ωB97M-V//r2SCAN+rVV10 gives the reaction N-H* + HBpin → N-B(pin)* + H2 (HBpin = pinacolborane) on amorphous Si3N4 with 4.3 NH2 and 4.3 NH per nm² (1.16 nm² cell) (remark: r2SCAN+rVV10 missed its lab check on barriers; its edge-sharing tetrahedra may be unusually reactive; one patch of a glass that a learned potential made; the slab has a lower form) a surface reaction barrier starting from the adsorbed state of 1.24 eV and a ΔE‡ relative to the separated reactants of 0.25 eV.

PBE0-D3(BJ)//ωB97X-D3(BJ) gives the post-reaction complex for the gas-phase ligand metathesis TaI5 + Zn(C2H5)2 → Ta(C2H5)I4 + Zn(C2H5)I (spin singlet) (remark: not checked against measurements) an enthalpy relative to the separated reactants at 298 K of -122.9 kJ mol⁻¹.

LAK on r2SCAN geometries predicts that monoclinic Ga2O3 (β phase, C2/m) with a substitutional H density of 9.5×10²⁰/cm³ (1.67% of the O lattice sites) (ordered array of neutral impurities, 3 nearest-neighbor Ga of which 1 tetrahedral, pure host's r2SCAN lattice, local symmetry Cs, spin-orbit coupling neglected) (remark: not checked against measurements; another form is close in energy, and other methods may prefer it) has a carrier group velocity at the Fermi surface divided by that of the pristine host band, corrected for the array's zone folding of 0.82, a spectral weight of the unfolded band at the Fermi surface of 82 %, a H character of the band at the Fermi surface of 0.5 % and a projection of the pristine host band onto the atom the dopant replaces, at the Fermi surface of 0.8 %.

DFT-HSE06 predicts that P42/nmc tetragonal ZrO2 containing 12.5% scandium and 12.5% niobium on the metal sites (fully relaxed, single Zr24Sc4Nb4O64 SQS) (remark: not checked against measurements) has a pseudocubic short-axis length of 5.058 Å, a second-longest pseudocubic lattice parameter of 5.067 Å and a longest pseudocubic axis of 5.209 Å.

DFT-r2SCAN predicts that an O atom (bonded to 2 In and 2 Ga at 1.82 to 2.26 Å) in amorphous In-Ga-Zn oxide (In:Ga:Zn = 2:2:1) (defect-free, quenched sample 5) (remark: such values missed their lab check; a learned potential made the glass) has a ¹⁷O quadrupolar coupling constant C_Q of -2.93 MHz and an electric field gradient asymmetry parameter of 0.16.

PBEsol (partly with r2SCAN force constants) + T-matrix and Boltzmann transport predicts that Cu_{i} in beta-Ga2O3 (space group C2/m) (1E20 defects/cc, defect charge +1, free-carrier scattering off) (remark: the same calculation in r2SCAN missed its lab check on dopants that give free carriers; the defect's scattering is probably a little low) has an average phonon-defect scattering rate at 1.5 THz of 3.0 ns⁻¹, an average phonon-defect scattering rate at 2 THz of 50 ns⁻¹, an average phonon-defect scattering rate at 3 THz of 62 ns⁻¹, an average phonon-defect scattering rate at 4 THz of 72 ns⁻¹ and an average phonon-defect scattering rate at 6 THz of 82 ns⁻¹.

DFT-PBEsol gives Cu on the Ni sublattice at the Σ7 (321)[-111] symmetric tilt GB of CsCl-ordered NiAl (solute coverage of one atom per 0.92 nm²) (remark: not checked against measurements) a Δ(2γ_int) per solute atom in the Rice-Wang model, solute in the as-cleaved position (negative = embrittling) of 0.12 eV.

HISS predicts that one N atom replacing one O atom in amorphous In-Ga-Zn oxide (In:Ga:Zn atomic ratio 1:2:1) (site-averaged) (remark: a learned potential made the glass; not checked against measurements, and a related check on crystals missed; a single hole may be bound too weakly) has a donor ionization energy (+1/0) of 1.62 eV, a (0/-1) defect level below the bottom of the conduction band of 1.23 eV, a (+1/0) defect level above the top of the valence band of 2.04 eV and an acceptor ionization energy (0/-1) of 2.43 eV.

scalar-relativistic CCSD(T) gives a neutral Br atom interacting with a neutral Pt atom in vacuum (pair energy minus the sum of the isolated-atom energies, lowest state found) (remark: not checked against measurements; lacks spin-orbit coupling, which matters here) an E_int at R = 1.1 Å of 136.8 eV, an E_int at R = 1.2 Å of 84.72 eV, an E_int at R = 1.3 Å of 52.24 eV, an E_int at R = 1.4 Å of 31.66 eV, an E_int at R = 1.5 Å of 18.47 eV and an E_int at R = 1.6 Å of 10.00 eV.

r2SCAN+rVV10 gives a polar Pca2_1 Hf0.5Zr0.5O2(111) slab between the (0001) faces of two ruthenium electrodes shorted together (4 cation planes thick, ordered alloy, hcp Ru strained to fit the film, abrupt single-domain model, polarization counted from cubic fluorite, planes counted from the interface that the polarization points away from) (remark: not checked against measurements) a DOS at the Fermi level in cation layer 1 of 0.091 per eV per cation, a DOS at the Fermi level in cation layer 2 of 0.0057 per eV per cation, a DOS at the Fermi level in cation layer 3 of 0.0066 per eV per cation and a DOS at the Fermi level in cation layer 4 of 0.13 per eV per cation.

LAK on r2SCAN geometries predicts that an O atom (bonded to 1 In and 2 Zn; 3.74 Å from the defect) at an O vacancy holding one H (charge -1; as H on metal; the missing O was bonded to 1 Ga and 2 Zn; nearest metals Ga at 1.8 Å, Zn at 2.0 Å, Zn at 2.6 Å, Zn at 3.2 Å and Zn at 3.7 Å) in In-Ga-Zn oxide (amorphous, 1:1:2 metal atomic ratio) (remark: such values missed their lab check; a learned potential made the glass; it may ionize in a larger cell; metals trap two of the electrons, and in HSE06 such forms are almost never as stable as charge +1; includes a lasting rearrangement of the glass) has a ¹⁷O quadrupolar coupling constant C_Q of 2.74 MHz.

DFT-HSE06 gives Mg_{Ge} in diamond-cubic Ge (space group Fd-3m) (ground-state configuration in each charge state) a ΔEf (q = -2, EF = E_VBM) at a hydrostatic volume change ΔV/V0 = -1.5% of 84 meV, a ΔEf (q = -2, EF = E_VBM) at a hydrostatic volume change ΔV/V0 = +1.5% of -85 meV, a strain-induced change in formation energy of the defect in charge state -2 with the Fermi level at the valence band maximum, most favourable orientation, (001) biaxial strain of -2% of -72 meV, a strain-induced change in formation energy of the defect in charge state -2 with the Fermi level at the valence band maximum, most favourable orientation, (001) biaxial strain of +2% of -520 meV, a ΔE_form (-1% strain, uniaxial stress ∥ [110], q = -2, EF at VBM, most stable orientation) of -103 meV and a ΔE_form (+1% strain, uniaxial stress ∥ [110], q = -2, EF at VBM, most stable orientation) of -126 meV.

DFT-r2SCAN gives slip by 1/2[1-10] on the (111) plane in lead sulfide (PbS) (space group Fm-3m) a length of the slip vector, b of 4.225 Å.

LAK on r2SCAN geometries predicts that an O atom (bonded to 2 In and 1 Ga; to 1 In, 1 Ga and 1 Zn without the defect; 2.58 Å from the defect) at interstitial H (charge -1; as H on metal; nearest metals In at 1.9 Å, Ga at 2.0 Å, Zn at 2.6 Å, Ga at 3.1 Å and Zn at 3.4 Å) in InGaZnO4 with an amorphous structure (remark: such values missed their lab check; a learned potential made the glass; usually not the lowest form at this charge) has a ¹⁷O quadrupolar coupling constant C_Q of 4.68 MHz.

CCSD(T)//PBE0-D3(BJ) gives the gas-phase reaction [GaH2(NMe2)]2 → 2 GaH2(NMe2) (remark: not checked against measurements) a dissociation enthalpy ΔH at 298 K of 195.6 kJ mol⁻¹.

rev-vdW-DF2 predicts that the reaction Al(acac)* → Al* + acac* on Co(0001) (acac: acetylacetonate) (remark: this method puts whole depositions too far uphill) has a reaction energy with each species adsorbed separately of 1.28 eV.

transition-state theory on ωB97M-V//PBE0-D3(BJ) predicts that the gas-phase reaction Se(OMe)2 + H2O → Se(OH)(OMe) + MeOH (remark: not checked against measurements; the barrier from the reactants' complex may be much higher) has a lg(k′/s⁻¹) at 200 °C and 100 Pa coreactant partial pressure, pseudo-first-order of -10.7, a lg(k′/s⁻¹) at 300 °C and 100 Pa coreactant partial pressure, pseudo-first-order of -8.4 and a lg(k′/s⁻¹) at 400 °C and 100 Pa coreactant partial pressure, pseudo-first-order of -6.8.

PBEsol ΔSCF on r2SCAN+rVV10 geometries gives a surface Si atom (bonded to 3 O, and to O of the adsorbate; 1.3 Å below the adsorbate-free surface's top heavy atom) beside reacted MoOCl4 (inserted into a surface Si-O bond) on dried a-SiO2 with strained, exposed Si atoms and 1.4 free OH groups per nm² (at a coverage of 0.69/nm²) (remark: its lab check passed, but had no case like this; one small patch, and a learned potential made the glass; the surface is metastable, as it has a lower form; other products may be lower) a Si 2p3/2 BE (vs. E_vac of the adsorbate-free surface, one-point calibration to experiment) of 108.83 eV and a Si 2p3/2 CLS relative to the substrate component of 0.26 eV.

r2SCAN+rVV10//rev-vdW-DF2 predicts that adsorbed Rh(cyclo-CH2CHCHCHCHCH) on the (211) facet of rhodium (remark: the same calculation in rev-vdW-DF2 missed its lab check; the slab's lower magnetic state isn't used) has a formation energy with Rh(s), CH4(g) and H2(g) as reference states of 4.64 eV.

RPBE on r2SCAN geometries gives Pt migration by the vacancy mechanism in WSi2 (space group I4/mmm) (on Si's site, paired with a vacancy of Si) (remark: not checked against measurements; may not be converged with the cell's size) a solute–vacancy binding energy (positive = attractive) of -0.08 eV.

r2SCAN+rVV10 predicts that monoclinic (P21/c) HfO2 where La occupies 6.25% of the cation sites and F occupies 3.12% of the anion sites (fully relaxed, single Hf30La2O62F2 SQS) (remark: not checked against measurements) has a mean optical dielectric constant of 4.50.

PBE0-D3(BJ)//ωB97X-D3(BJ) gives the gas-phase dissociative ionization e⁻ + WCl3(NH2) → WCl3 + NH2⁺ + 2 e⁻ (remark: not checked against measurements) a 0 K thermochemical limit for the reaction of 14.64 eV.

B3LYP-D4/C-PCM predicts that the first intermediate in the aqueous cleavage of the Si-O bond of SiF3-OSiF3 (a cluster model of SiO2) by HF with H3O⁺ (3 further explicit waters, etchant at 1 mol/L, its parts already together, associative path; at this point: adduct) has a distance between the central Si and the leaving O of 1.669 Å.

scalar-relativistic MP2 gives an isolated pair of neutral Ag and Bi atoms (lowest electronic state found, relative to the separate atoms) (remark: not checked against measurements) an E_int at R = 0.6 Å of 2458.9 eV, an E_int at R = 0.7 Å of 1426.8 eV, an E_int at R = 0.8 Å of 849.6 eV, an E_int at R = 0.9 Å of 525.5 eV, an E_int at R = 1 Å of 334.9 eV and an E_int at R = 1.1 Å of 217.5 eV.

ωB97M-V//ωB97X-D3(BJ) gives the gas-phase dissociative electron attachment e⁻ + Zn(OiPr)2 → Zn(OiPr)⁻ + OiPr (remark: not checked against measurements) a 0 K thermochemical limit for the reaction of 1.92 eV.

TASK gives Al_Ga with an additional F near the a-SiO2/a-InGaZnO4 interface, model 2 (4.1 Å deep in a-InGaZnO4, measured from interface 1) (remark: one site in one model; shallow levels aren't counted; includes a wider rearrangement of the stack) a stable defect charge from VBM to CBM of amorphous InGaZnO4 of -1 e.

PBE0-D3(BJ)//ωB97X-D3(BJ) gives the gas-phase ion-pair formation e⁻ + SiMe3(OH) → SiMe2(OH)⁺ + CH3⁻ + e⁻ (remark: not checked against measurements) a 0 K thermochemical limit for the reaction of 10.11 eV.

HISS predicts that the •Ga≡N3 defect near the interface of SiO2 on polar-face Al0.25Ga0.75N (0.5 Å into the Al0.25Ga0.75N from interface 1, the metal face, (0001), of Al0.25Ga0.75N against SiO2, Fermi level at the VBM of Al0.25Ga0.75N, against H2 molecules) (remark: one site in one model; not checked against measurements) has a formation energy starting from the H-saturated site, charge state q = +1 of -2.44 eV, a formation energy starting from the H-saturated site, charge state q = 0 of 1.18 eV and a formation energy starting from the H-saturated site, charge state q = -1 of 5.44 eV.

PBEsol (partly with r2SCAN force constants) + T-matrix and Boltzmann transport predicts that Pt_{C} in 4H-SiC (space group P6_3mc) (4H phase, carbon k position, q = +2, 1×10²⁶ defects/m³, no scattering by free electrons or holes) (remark: the same calculation in r2SCAN missed its lab check on dopants that give free carriers; from a small supercell, whose images affect the defect strongly) has a mean phonon-defect scattering rate at 2 THz (mass perturbation only) of 6.2 ns⁻¹, a mean phonon-defect scattering rate at 3 THz (mass perturbation only) of 99 ns⁻¹, a mean phonon-defect scattering rate at 4 THz (mass perturbation only) of 820 ns⁻¹, a mean phonon-defect scattering rate at 6 THz (mass perturbation only) of 110 ns⁻¹, a mean phonon-defect scattering rate at 8 THz (mass perturbation only) of 59 ns⁻¹ and a mean phonon-defect scattering rate at 12 THz (mass perturbation only) of 87 ns⁻¹.

ωB97M-V//ωB97X-D3(BJ) predicts that gaseous AlCl2(OCH2CF3) (name: dichloro(2,2,2-trifluoroethoxo)aluminium) has an Al 3s character of the excess-electron orbital in the relaxed anion of 37 %, an Al 3p character of the excess-electron orbital in the relaxed anion of 34 %, a Cl 3p character of the excess-electron orbital in the relaxed anion of 17 %, a proportion of the additional electron's orbital in the relaxed negative ion not described by the free atoms' occupied shells of 8 % and an rms radius of the anion orbital holding the extra electron after geometry relaxation of 1.9 Å.

r2SCAN+rVV10 gives monoclinic (P21/c) HfO2 with Ce on 6.25% of the cation sites (clamped to the polar phase's (001) plane at -1% biaxial strain, in its own lowest orientation, one quasi-random Hf30Ce2O64 cell) a ρ of 10.119 g/cm³ and an effective polar-mode frequency of 348 cm⁻¹.

DFT-r2SCAN gives CaCu (space group P21/m) (r2SCAN structure, axes b < a < c) a ⟨vF⟩ of 5.47 ×10⁵ m/s.